DFT-HSE06 run on HfSiO4 (space group I41/amd), Mn on Hf's site, charge 0, spin 3/2, about C2v symmetry, nucleus: Si with 4 O at 1.60 to 1.64 Å, 2.66 Å from the atom with the most spin (remark: the isotropic part lacks core polarization) finished: smallest-magnitude principal value of the ²⁹Si hyperfine tensor = -4.29 MHz, intermediate-magnitude principal value of the ²⁹Si hyperfine tensor = -4.85 MHz, largest-magnitude principal value of the ²⁹Si hyperfine tensor = -7.72 MHz
ωB97X-D3(BJ) run on gaseous LaH(tBu)2⁻, doublet, rearranged, anion of: bis(tert-butyl)hydridolanthanum finished: Hirshfeld partial charge on lanthanum = 0.08 e, Hirshfeld spin population on the La atom = 0.85